Calculated properties

Task: estimate the PBEsol result for a (112̄0) slab of rhombohedral Pb₅S₃Te₂ (space group R3̄m, rhombohedral) (8.6 Å film).
Answer: E_vac − E_CBM 3.63 eV

Task: estimate the LDA result for trigonal AgGaO₂ (space group P3m1, trigonal) (remark: doubtful).
Answer: density of electronic states g(E) within roughly 0.2 eV on either side of the Fermi level 0.162 states/eV per atom

Task: estimate the PBE+D3(BJ) result for the As(Se) defect (site 3 of 3) in trigonal In₂Ga₂SSe₃ (space group P3m1, trigonal) (16.7% As).
Answer: a-axis length 3.883 Å, cell parameter along the c axis 15.94 Å, ⟨d⟩ from the doped site to its 3 NNs 2.396 Å and atomic volume change ΔΩ/Ω0 -0.281 %

Task: estimate the r²SCAN result for a (10-10) film of Ta2C (about 8 Å thick, with V for the outermost Ta).
Answer: density of electronic states g(E) within roughly 0.2 eV on either side of the Fermi level 0.496 states/eV per atom and spin polarization near the Fermi level 28.23 %